At the LDA level, HfSnSe4 [P-3m1, no. 164] (remark: doubtful: it includes the strain energy of another functional's geometry) shows an enthalpy of formation of -0.8 eV per atom. At the PET-MAD-S 1.6 (machine-learned potential) level, Tl2Te5 [I4/m, no. 87] shows an enthalpy of formation of -0.1 eV per atom. According to PBE, HoFeGa3 [P4/mmm, no. 123] has an enthalpy of formation of -0.4 eV per atom. At the PBE level, AgSrAsS3 [Cc, no. 9] shows an enthalpy of formation of -0.8 eV per atom. According to PET-OMat-S (machine-learned potential), WN [F-43m] has an enthalpy of formation of 0.1 eV per atom. Measurements on WN (δ, WC-type, P-6m2) find a formation enthalpy of -24.5 kJ/mol (298 K). At the PET-OMAD-S (machine-learned potential) level, BiSbPI [P3m1, no. 156] (remark: doubtful: it includes the strain energy of another functional's geometry) shows an enthalpy of formation of 0.0 eV per atom. According to PW91, SrCaHfZrO6 [F-43m, no. 216] (remark: doubtful: it includes the strain energy of another functional's geometry) has an enthalpy of formation of -3.4 eV per atom. At the r2SCAN level, MgCoO2 [P3m1, no. 156] (remark: not the ground state; doubtful: it includes the strain energy of another functional's geometry) shows an enthalpy of formation of -2.0 eV per atom. At the PBE level, CsCl-type CuZr (remark: doubtful: it includes the strain energy of another functional's geometry) shows an enthalpy of formation of -0.1 eV per atom. According to LDA, NaFeAsO4 [Pnma, no. 62] (remark: not the ground state; doubtful: it includes the strain energy of another functional's geometry) has an enthalpy of formation of -1.5 eV per atom. According to PBEsol, HfZr4Se10 [R-3m, no. 166] has an enthalpy of formation of -1.1 eV per atom. According to LAK, Sr2FeBiO6 [P4/mmm] (remark: doubtful: it includes the strain energy of another functional's geometry) has an enthalpy of formation of -2.1 eV per atom. At the r2SCAN level, GeBi2Te4 [I-4m2, no. 119] (remark: doubtful: it includes the strain energy of another functional's geometry) shows an enthalpy of formation of -0.1 eV per atom. As measured, GeBi2Te4 (R-3m) has a formation enthalpy of -149.8 kJ/mol (298 K, EMF). According to LDA, InB2N3 [Fmm2, no. 42] (remark: doubtful: it includes the strain energy of another functional's geometry) has an enthalpy of formation of -0.8 eV per atom. At the PBE+D3(BJ) level, SbVSe2Te2 [P2/m, no. 10] shows an enthalpy of formation of -0.3 eV per atom. According to r2SCAN, RbVNiO6 [Imma, no. 74] (remark: doubtful: it includes the strain energy of another functional's geometry) has an enthalpy of formation of -1.3 eV per atom.